ε-FeSi by HSE06 => mean atomic volume 10.5 Å³/atom
Nb4Al3 in I4/mmm by PET-OMat-S (machine-learned potential) => mean atomic volume 17.7 Å³/atom
Sc3BiTe5Se in P21/m by HSE06 => calculated energy band gap 1.05 eV
Fe2Ba2O5 in P4/mmm by PBEsol (remark: not the ground state; doubtful) => G_VRH 74.28 GPa, Young's modulus E in the Hill approximation 185.3 GPa, C11 220.4 GPa, C12 103.0 GPa, C13 67.28 GPa, C33 192.2 GPa
PbK2Ge2Te4 in C2/m by HSE06 => calculated minimum direct energy gap 1.366 eV
Bi2MgK2Rb2 in R-3m by r2SCAN => effective mass of electrons 0.18 m_0
RuCr2 in Fd-3m by OFR2 => density of electronic states g(E) within roughly 0.2 eV on either side of the Fermi level 0.769 states/eV per atom
ScSrS2 in R-3m, on the lattice of CaScS2 by r2SCAN => mean nearest-neighbour distance 2.657 Å, avg. NN distance at the Sr site (6 neighbors) 2.840 Å
MoTiTa2Si4 in Pmm2, -0.5% uniaxial strain along [010] by PBEsol => mean atomic volume 15.1 Å³/atom
InCdAsTe in R3m by r2SCAN (remark: without LO-TO splitting) => highest phonon wavenumber at q = 0 (without LO–TO splitting) 202 cm-1
CuAg4Cl5 in R3m, +1.6% biaxial strain in the (0001) plane by GFN1-xTB (tight binding) (remark: doubtful) => hole effective mass (harmonic mean over directions) 8.285 m_0
TaMnPd6 in P4/mmm by r2SCAN => ΔHf -0.49 eV/atom